Simulation summary

According to RPBE//rev-vdW-DF2, the reaction CoH(PF3)4(g) + 2 SiH2I2(g) → CoSi2(s) + 4 PF3(g) + 1/2 H2(g) + 4 HI(g) (remark: this method missed its lab check, putting depositions too far uphill) has an electronic contribution to the reaction energy of 2.63 eV, a reaction free energy ΔG(T = 200 °C, pi = 1 bar for each gas) of -1.50 eV, a reaction free energy ΔG(T = 300 °C, pi = 1 bar for each gas) of -2.27 eV and a reaction free energy ΔG(T = 400 °C, pi = 1 bar for each gas) of -3.03 eV.
At the harmonic transition-state theory on optB88-vdW//rev-vdW-DF2 level, the reaction CH3CH(CH3)OH* → CH3CH(CH3)O* + H* on Mo(110) precovered with 2.7 CH2CHCH2 per nm² (1.12 nm² cell) (remark: the same calculation in rev-vdW-DF2 missed its lab check on clean surfaces' barriers; the barrier may be too high, as the path starts above the reactants' lowest state; any barrier to entering the layer is left out; may be too fast, as any rise to the separated fragments isn't counted) shows a log10 γ (reaction probability per gas-phase collision with the surface, no blocking by the layer, 300 °C) of -0.3.
According to r²SCAN, O vacancy close to the Si(001)/Si4O5N2 interface (1.3 Å into the Si from interface 2, total charge 0, reaction: Si-Si + H2 → Si-H + H-Si) (remark: one path at one site in one model; not checked against measurements) has an IS energy referenced to the separated reactants, neutral site and gas-phase H2 of 0.50 eV, a transition-state energy relative to the isolated neutral site and gas-phase H2 of 1.49 eV and an EFS relative to neutral site + H2(g) of 0.05 eV.
At the r2SCAN on HSE06 geometries level, Os replacing Zr in monoclinic ZrO2 (charge 0, spin 1, about C1 symmetry, nucleus: O with 1 Os at 2.04 Å and 2 Zr at 2.11 to 2.18 Å, 2.04 Å from the atom with the most spin) (remark: in a test radical the isotropic part was over 25% off the all-electron value) shows an isotropic part of the ¹⁷O hyperfine tensor of -3.96 MHz and a ¹⁷O dipolar hyperfine coupling T (A∥ = a_iso + 2T) of -4.81 MHz.
At the DD-PBE0 on HSE06 geometries level, the B–Li complex (B_Ga–Li_Ga) in wurtzite GaN (charge -1, spin 1/2, about C1 symmetry, nucleus: Ga with 4 N at 1.93 to 2.01 Å, 2.01 Å from the atom with the most spin) (remark: the isotropic part lacks core polarization) shows a ⁶⁹Ga isotropic hyperfine coupling of -90.4 MHz and an axial hyperfine coupling constant b of ⁶⁹Ga (with A∥ = a + 2b) of -0.97 MHz.
At the LAK on r2SCAN geometries level, a Ga atom (bonded to 4 O; 3.41 Å from the defect) at an O vacancy holding one H (charge +1; as H on metal; the missing O was bonded to 2 Ga and 1 Zn; nearest metals Ga at 1.8 Å, Zn at 2.1 Å, Ga at 2.7 Å, Ga at 3.6 Å and Ga at 3.6 Å) in amorphous gallium zinc oxide with an atomic Ga:Zn ratio of 2:1 (remark: such values missed their lab check; a learned potential made the glass) shows a quadrupole interaction constant C_Q of the ⁷¹Ga nucleus of -11.4 MHz.
According to r²SCAN, interstitial O at the interfaces of SiO2 with both polar surfaces of 4H-SiC (0.6 Å into the amorphous SiO2 from interface 2, the C face, (000-1), of 4H-SiC against SiO2, bonded to 1 C + 2 Si at charge +2, bonded to 2 Si at charge -2, Fermi level at the VBM of 4H-SiC, against O2 molecules) (remark: one site in one model; not checked against measurements) has a defect formation energy in charge state +1 of -1.05 eV, a defect formation energy in charge state 0 of -2.24 eV, a defect formation energy in charge state -1 of 0.22 eV and a defect formation energy in charge state -2 of 2.54 eV.
At the LAK on r2SCAN geometries level, a Ga atom (bonded to 5 O; 3.80 Å from the defect) at an O vacancy (charge +2; the missing O was bonded to 4 In; nearest metals In at 2.2 Å, In at 2.4 Å, In at 2.6 Å, Ga at 2.7 Å and In at 2.8 Å) in a-InGaZnO (In:Ga:Zn = 2:3:1) (remark: such values missed their lab check; a learned potential made the glass) shows a quadrupole interaction constant C_Q of the ⁷¹Ga nucleus of 11.0 MHz.
According to harmonic transition-state theory on rev-vdW-DF2, the reaction Al(C2H5)2* → Al(C2H5)* + C2H5* on Al/Ru-terminated RuAl(110) (remark: this method missed its lab check on barriers) has a log10 of the rate constant of the forward reaction in s⁻¹ at 200 °C of 12.4, a log10 of the rate constant of the forward reaction in s⁻¹ at 300 °C of 12.4, a log10 of the rate constant of the forward reaction in s⁻¹ at 400 °C of 12.4 and a log10 of the reverse reaction rate per site in s⁻¹ at unit coverages and 300 °C of 9.3.
At the LAK ΔSCF on r2SCAN geometries level, a metal with a share of the trapped electrons at an O vacancy (charge 0) in In2O3 with an amorphous structure (remark: not checked against measurements; a learned potential made the glass; most sites may ionize in a larger cell; some sites aren't minima in HSE06; some sites include a lasting rearrangement of the glass) shows a mean In 3d binding energy of the 11 sites bound to 5 O minus that of all In atoms in the defect-free film of -0.30 eV.
At the HSE06 ΔSCF on r2SCAN geometries level, the nearest metal to an H on metal at an O vacancy holding one H (charge +1) in amorphous indium zinc oxide with an atomic In:Zn ratio of 5:1 (remark: not checked against measurements; a learned potential made the glass; without the cell's charged background, about 0.2 eV higher per unit of positive charge; some sites include a lasting rearrangement of the glass) shows a min. ΔBE(Zn 2p) (7 Zn sites, vs. mean Zn BE of the defect-free film) of 0.29 eV and a Zn 2p BE shift vs. the defect-free film's Zn mean (highest of 7 sites occupied by Zn) of 0.51 eV.
At the GGA-PBEsol level, Co [Fm-3m] (tensile loading in the [100] direction, uniaxial stress state) (remark: past the first instability in PBEsol) shows a ΔV/V0 at 15% tensile strain of 6.4 %, a ΔV/V0 at 17.5% tensile strain of 7.9 %, a ΔV/V0 at 20% tensile strain of 9.5 %, a ΔV/V0 at 22.5% tensile strain of 10.9 %, a ΔV/V0 at 25% tensile strain of 12.3 % and a ΔV/V0 at 27.5% tensile strain of 13.8 %.
At the RPBE level, a single Sn adatom at a close-packed step of W(110) (remark: the same calculation in r2SCAN+rVV10 missed its lab check on metal adatoms) shows an atomic adsorption energy at the ascending step edge, relative to the free atom (negative if bound) of -4.451 eV.
At the harmonic transition-state theory on RPBE//rev-vdW-DF2 level, the reaction Ru(CH2CHCHCH2)(PhEt)* → Ru(CH2CHCHCH2)* + PhEt* on Ru(10-15) precovered with 5.9 O per nm² (1.69 nm² cell, PhEt: ethylbenzene) (remark: the layer rearranges into a higher form than its reference, and a lower one may exist; the search may have missed a lower arrangement of the layer; a lower path, on which other bonds change too, may exist; only an estimate, as no saddle converged; may be too fast, as any rise to the separated fragments isn't counted) shows a log10 of the rate constant of the forward reaction in s⁻¹ at 200 °C of 4.6, a log10 of the rate constant of the forward reaction in s⁻¹ at 300 °C of 6.0, a log10 of the rate constant of the forward reaction in s⁻¹ at 400 °C of 7.0 and a log10 γ (reaction probability per gas-phase collision with the surface, no blocking by the layer, 300 °C) of -11.5.
At the r2SCAN ΔSCF on r2SCAN+rVV10 geometries level, a surface Cu atom (bonded to 8 Cu, and to C of the adsorbate; 0.1 Å above the adsorbate-free surface's top heavy atom; one of 2 alike) beside the adsorbed product of the step AlMe3 → AlMe2* + Me* on adsorbate-free Cu(100) (adsorbate coverage of 0.99 per nm²) (remark: its lab check passed, but had no case like this; the product may have lower forms) shows a Cu 2p3/2 binding energy (referenced to the Fermi level, calibrated to one measured line) of 932.55 eV, a Cu 2p3/2 binding energy shift relative to the substrate peak of -0.25 eV, a Cu 2p3/2 initial-state shift vs. the substrate line of -0.34 eV and a relaxation contribution to the Cu 2p3/2 chemical shift with respect to the substrate peak of 0.09 eV.
At the r2SCAN ΔSCF on r2SCAN+rVV10 geometries level, a C atom (in C6H18HfN3; bonded to 3 H and N; C-N 1.48 Å; one of 5 alike) of the adsorbed product of the step Hf(NMe2)4 → Hf(NMe2)3* + NMe2* on clean (10-10)-oriented AlN surface (adsorbate coverage of 1.08 per nm²) (remark: not checked against measurements; the product may have lower forms) shows a C 1s core-level shift (CLS) vs. C bonded to 3 H and N in gas-phase TDMAH, averaged over 8 such atoms of -0.07 eV, an initial-state C 1s binding energy shift vs. C bonded to 3 H and N in gas-phase Hf(NMe2)4, mean of 8 such atoms of 1.23 eV and a screening (final-state) component of the C 1s XPS shift relative to the 8-atom average for C bonded to 3 H and N in free Hf[N(CH3)2]4 molecules of -1.30 eV.